Simulation summary

* the Σ25 (430)[001] symmetric tilt grain boundary in bcc Nb: DFT (r2SCAN) shortest Nb-Nb distance 2.57 Å